Simulation summary

compound, space group, method, remark, max. atomic moment [μB], volume magnetization μ0M [T], energy advantage of parallel spin alignment over the best alternative arrangement [meV per magnetic atom]
K7Mo3O13, Cmc2_1, r²SCAN+U, the magnetic order is undecided, 0.94, 0.02, 0.0